Simulation summary

Formula; Space group; Theory; Formation energy [eV per atom]
Zn2In2S5; R3m; vdW-DF-cx; -0.69